Computed values

| crystal | symmetry | case | method | remark | result |
|---|---|---|---|---|---|
| δ-SnAu | - | Mo_Au defect, substituted fraction x = 1/16 | HSE06 | - | average DOS within approximately ±0.4 eV of the Fermi level 0.375 states/eV per atom |
| VNbS₅ | P2₁/m, monoclinic | Ta_V defect, substituted fraction x = 1/4 | PBEsol | - | average DOS within approximately ±0.4 eV of the Fermi level 0.287 states/eV per atom; spin polarization near E_F 19.92 %; total spin magnetic moment of the cell 5.537 μB; largest on-site spin moment 1.852 μB |
| In₄CuAg | Fmmm, orthorhombic | - | OFR2 | - | average DOS within approximately ±0.4 eV of the Fermi level 0.358 states/eV per atom |
| Ga₈RuU₂ | P4/mmm, tetragonal | In_Ga defect (site 2 of 3), with 12.5% indium | LDA (VWN) | not the ground state | average DOS within approximately ±0.4 eV of the Fermi level 1.276 states/eV per atom; spin polarization near E_F 34.96 %; total spin magnetic moment of the cell 3.146 μB; largest on-site spin moment 1.493 μB |
| Ti₄GeC₂Bi | P-6m2, hexagonal | neutral Ti_Bi defect, periodic cell with 32 atoms | vdW-DF3-opt2 | - | average DOS within approximately ±0.4 eV of the Fermi level 0.628 states/eV per atom |
| TaTi | P4/mmm, tetragonal | neutral V_Ta defect (14-fold site), periodic cell with 32 atoms | HISS | - | average DOS within approximately ±0.4 eV of the Fermi level 1.025 states/eV per atom |
| AlMgCa | P-62m, hexagonal | Ge_Al defect (next to 6 Ca and 3 Mg), substituted fraction x = 1/9 | HSE06 | - | average DOS within approximately ±0.4 eV of the Fermi level 0.383 states/eV per atom |
| Ti6C2O | P42/mnm | - | rMS-RPBEl | - | average DOS within approximately ±0.4 eV of the Fermi level 0.539 states/eV per atom |
| Ga₄PtIr₃Sr₂ | P-4m2, tetragonal | Al_Ga defect (site 1 of 3), substituted fraction x = 1/16 | r2SCAN | - | average DOS within approximately ±0.4 eV of the Fermi level 0.354 states/eV per atom |
| Ga₂ZnPdSr | I-4m2, tetragonal | neutral V_Pd defect, periodic cell with 25 atoms | HISS | - | average DOS within approximately ±0.4 eV of the Fermi level 0.387 states/eV per atom |
| Pd₈YCaB₂ | P-31m, trigonal | neutral V_Pd defect (12-fold site), periodic cell with 36 atoms | r2SCAN | - | average DOS within approximately ±0.4 eV of the Fermi level 0.290 states/eV per atom |
| TaCr2 | Fd-3m | Sc substituting for Ta, 1 in 8 | HSE06 | - | average DOS within approximately ±0.4 eV of the Fermi level 0.488 states/eV per atom |
| TaS2 | R-3m | Cu substituting for Ta, 1 in 8 | r2SCAN+rVV10 | - | average DOS within approximately ±0.4 eV of the Fermi level 0.443 states/eV per atom |
| Ir₃Y₅ | P6₃/mcm, hexagonal | Lu_Y defect (14-fold site), substituted fraction x = 1/20 | PBEsol | - | average DOS within approximately ±0.4 eV of the Fermi level 0.695 states/eV per atom |
| Bi₂Pd₄Ca | P4₂/mnm, tetragonal | - | WC | - | average DOS within approximately ±0.4 eV of the Fermi level 0.534 states/eV per atom |
| WV₃ | Fm-3m, cubic | - | BEEF-vdW | - | average DOS within approximately ±0.4 eV of the Fermi level 1.389 states/eV per atom |